Calculated properties

Ca2Cu (Pnma) was studied in r2SCAN+rVV10, where its volume-normalized absorption cross-section of a small spherical particle in water, averaged over λ = 700–1350 nm equals 4.7 μm² per μm³ and its volume-normalized absorption cross-section of a small spherical particle in water, averaged over λ = 400–700 nm equals 59.7 μm² per μm³.

cubic Mo1 Tc2 Zr1 (Fm3̄m) (wavelength: 633, thickness: 10) was studied in PBEsol, where its volume-normalized absorption cross-section of a small spherical particle in water, averaged over λ = 700–1350 nm equals 2.1 μm² per μm³ and its mean interband contribution to Im ε between 800 and 2500 nm equals 62.1.

cubic Li1 Mg2 Pt1 (Fm3̄m) was studied in r²SCAN, where its volume-normalized absorption cross-section of a small spherical particle in water, averaged over λ = 700–1350 nm equals 2.6 μm² per μm³ and its volume-normalized absorption cross-section of a small spherical particle in water, averaged over λ = 400–700 nm equals 34.9 μm² per μm³.

tetragonal Ge2 Ru2 Sr1 (I4/mmm) was studied in r²SCAN, where its volume-normalized absorption cross-section of a small spherical particle in water, averaged over λ = 700–1350 nm equals 8.0 μm² per μm³ and its volume-normalized absorption cross-section of a small spherical particle in water, averaged over λ = 400–700 nm equals 15.6 μm² per μm³.

Within r2SCAN+rVV10, perovskite-type LuRh₃B is found to have a volume-normalized absorption cross-section of a small spherical particle in water, averaged over λ = 700–1350 nm of 3.7 μm² per μm³ and a volume-normalized absorption cross-section of a small spherical particle in water, averaged over λ = 400–700 nm of 10.0 μm² per μm³.

Within r2SCAN+rVV10, 1T-PdSe₂ (P3̄m1) is found to have a volume-normalized absorption cross-section of a small spherical particle in water, averaged over λ = 700–1350 nm of 3.8 μm² per μm³ and a volume-normalized absorption cross-section of a small spherical particle in water, averaged over λ = 400–700 nm of 13.1 μm² per μm³.

Within r²SCAN, cubic Ga1 Pd3 (Pm3̄m) (wavelength: 633, thickness: 10) is found to have a volume-normalized absorption cross-section of a small spherical particle in water, averaged over λ = 700–1350 nm of 5.0 μm² per μm³ and a mean interband contribution to Im ε between 800 and 2500 nm of 25.2.

orthorhombic Cu1 Si1 Ti1 (Pnma) was studied in r2SCAN+rVV10, where its volume-normalized absorption cross-section of a small spherical particle in water, averaged over λ = 700–1350 nm equals 4.6 μm² per μm³ and its volume-normalized absorption cross-section of a small spherical particle in water, averaged over λ = 400–700 nm equals 14.4 μm² per μm³.